2D heterostructure magnesium iodide/bismuth telluroiodide
functional: HSE06 with r²SCAN's spin-orbit shift
calculated bandgap of BiTeI: 1.17 eV
calculated bandgap of MgI2: 4.25 eV

rhombohedral indium fluoride (11-20) covered by cubic cesium fluoride (100)
functional: r²SCAN+rVV10
work of interfacial separation: 0.501 J m-2
minimum interfacial distance: 2.02 angstrom
potential step due to the interface dipole: -1.90 eV

P63/mmc Ti3AlC2(0001) on F-43m InSb(110), fit 3
functional: r²SCAN+rVV10
remark: this method failed a lab check: work of separation
work of interfacial separation: 2.49 J m-2

orthorhombic Ca2Ga2O5 (010) covered by orthorhombic ditungsten carbide (010)
functional: r²SCAN+rVV10
minimum interfacial distance: 1.90 angstrom
potential step due to the interface dipole: 0.228 eV